Simulation summary

Formula & Space group & System & Functional & Theoretical E$_{g}$^dir [eV] \\
\hline
ordered Hg$_{0.8}$Zn$_{0.2}$S & No. 160 & -2.4% biaxial strain parallel to (10$\bar{1}$0), zero out-of-plane strain & PBE0+D3(BJ)-ATM & 1.333 \\